{"compound": "rhombohedral Ga5N3P2", "space_group": "R3m", "method": "r²SCAN", "lattice constant a [Å]": 3.449, "unit cell dimension c [Å]": 42.75, "crystallographic density D_x [g/cm^3]": 5.120, "mean NN distance [Å]": 2.047, "distance from gallium to the closest atom in its first coordination shell [Å]": 1.949, "maximum distance from Ga to its first-shell neighbors [Å]": 2.310}